Calculated properties

Task: estimate the RPBE//rev-vdW-DF2 result for cyclic CCHCH(O)CHCHCH adsorbed on the Ir(111) surface (remark: the same calculation in rev-vdW-DF2 missed its lab check).
Answer: formation energy (against H2O(g), CH4(g) and H2(g)) 8.76 eV

Task: estimate the RPBE//rev-vdW-DF2 result for NH3* dissociation to NH2* + H* on O/Mo(110) with 10.7 O atoms/nm² (surface cell area 1.12 nm²) (remark: the layer has a lower arrangement that the search missed; the barrier may be too high, as the path starts above the reactants' lowest state).
Answer: activation barrier from the adsorbed reactant 1.39 eV and energy of the transition state less that on the clean surface, both relative to the gas 0.30 eV

Q: What does PBEsol give for Hf_Si-V_Si pair in hafnium monosilicide (#62) (remark: the same calculation in r2SCAN missed its lab check on diffusion in compounds)?
A: The migration barrier (along a) is 3.54 eV, the activation energy of diffusion, formation plus migration (along a, stoichiometric crystal at 300 °C) is 9.63 eV, the migration barrier (along b) is 1.91 eV, the activation energy of diffusion, formation plus migration (along b, stoichiometric crystal at 300 °C) is 7.99 eV, the migration barrier (along c) is 3.54 eV and the activation energy of diffusion, formation plus migration (along c, stoichiometric crystal at 300 °C) is 9.63 eV.

Q: What does rev-vdW-DF2 give for N2 on a C54 TiSi2(131) surface terminated by both Si and Ti atoms (indexed with a < b < c) (remark: this method missed its lab check on binding energies)?
A: The harmonic free energy of adsorption at 10 Pa (200 °C) is 0.35 eV, the harmonic free energy of adsorption at 10 Pa (300 °C) is 0.60 eV and the harmonic free energy of adsorption at 10 Pa (400 °C) is 0.83 eV.